Crystal  Symmetry  Functional  Computed least direct gap with spin-orbit coupling [eV]  observed
Sn2SiS4  P2_1/m, no. 11  r2SCAN+rVV10  2.00  Sn2SiS4 (monoclinic, P21/c): band gap 2.0 eV
K2SrMgSb2  Pmc2_1, no. 26  r2SCAN+rVV10  1.03  -
Cs2Na3TlO4  P2_1/c, no. 14  r²SCAN  2.04  -
PbHfF6  Cmme, no. 67  r²SCAN  5.22  -
Na2CuAuBr6  P1, no. 1  r2SCAN+rVV10  0.29  -
MgHTe  C2/m  r2SCAN+rVV10  3.22  -
Tl4Ca3Cl10  I4/mmm, no. 139  r2SCAN+rVV10  4.05  -
Ba2BiScTi2O9  Cmmm, no. 65  r²SCAN  2.32  -
Tl3OCl  P6_3/mmc, no. 194  r2SCAN+rVV10  1.39  -
Ca2WO5  Pnma, no. 62  r²SCAN  3.15  -
Cs2USbS6  R-3m  r2SCAN+rVV10  0.63  -
CsIClF  R3m, no. 160  r2SCAN+rVV10  2.78  -
KAgZrTeSeS  P21/m  r2SCAN+rVV10  0.76  -
Bi3GaSb2O11  Pc, no. 7  r²SCAN  3.13  -
SbCl2F5  P-1, no. 2  r2SCAN+rVV10  2.06  -
Pb2(IO3)(PO4)  P21/c  r²SCAN  3.53  -
C7H6CuIN4  C2, no. 5  r2SCAN+rVV10  1.72  -
K3TeO4F  P-43m, no. 215  r²SCAN  3.68  -
BaAu2Te2  I4_1/amd, no. 141  r2SCAN+rVV10  1.18  -
Ag8SnSe6  Pmn2_1, no. 31  r²SCAN  0.35  optical gap 0.83 eV (β', 295 K, absorption edge)
AgSbSBr2  Cmcm, no. 63  r2SCAN+rVV10  0.48  -
YAuO2  P6_3/mmc, no. 194  r²SCAN  2.76  -
La3AuSnSe7  P6_3, no. 173  r2SCAN+rVV10  1.62  -
Cs2MgHg2Te4  C2/m, no. 12  r2SCAN+rVV10  0.91  -